Computed values

| formula | space group | functional | result |
|---|---|---|---|
| PdGeBi | C2/m | r²SCAN | N_4d(E_F) of Pd in states/(eV·Pd atom) 0.14; N_4s(E_F) of Ge in states/(eV·Ge atom) 0.039; N_4p(E_F) of Ge in states/(eV·Ge atom) 0.29; N_6s(E_F) of Bi in states/(eV·Bi atom) 0.035; N_6p(E_F) of Bi in states/(eV·Bi atom) 0.47 |
| MgCoGa2 | P21/c | r²SCAN | N_3d(E_F) of Co in states/(eV·Co atom) 0.30; N_4s(E_F) of Ga in states/(eV·Ga atom) 0.013; N_4p(E_F) of Ga in states/(eV·Ga atom) 0.093 |
| CuPtSe4 | C2/m | r2SCAN+rVV10 | N_3d(E_F) of Cu in states/(eV·Cu atom) 0.30; N_5d(E_F) of Pt in states/(eV·Pt atom) 0.19; N_4p(E_F) of Se in states/(eV·Se atom) 0.47 |
| BaCuGa | P-1 | r2SCAN+rVV10 | N_5d(E_F) of Ba in states/(eV·Ba atom) 0.69; N_3d(E_F) of Cu in states/(eV·Cu atom) 0.098; N_4s(E_F) of Ga in states/(eV·Ga atom) 0.040; N_4p(E_F) of Ga in states/(eV·Ga atom) 0.50 |
| ScMg4Cu5 | P4/mmm | r²SCAN | N_3d(E_F) of Sc in states/(eV·Sc atom) 0.89; N_3d(E_F) of Cu in states/(eV·Cu atom) 0.068 |
| Ca6IrZn2 | P21/c | r²SCAN | N_3d(E_F) of Ca in states/(eV·Ca atom) 0.46; N_5d(E_F) of Ir in states/(eV·Ir atom) 0.19; N_3d(E_F) of Zn in states/(eV·Zn atom) 0.003 |
| Ta5Ge3B | P63/mcm | r²SCAN | N_5d(E_F) of Ta in states/(eV·Ta atom) 0.63; N_4s(E_F) of Ge in states/(eV·Ge atom) 0.015; N_4p(E_F) of Ge in states/(eV·Ge atom) 0.10; N_2p(E_F) of B in states/(eV·B atom) 0.14 |
| MnNi2AuN | P4/mmm | r²SCAN | N_3d(E_F) of Mn in states/(eV·Mn atom) 0.19; N_3d(E_F) of Ni in states/(eV·Ni atom) 0.67; N_5d(E_F) of Au in states/(eV·Au atom) 0.058; N_2p(E_F) of N in states/(eV·N atom) 0.24 |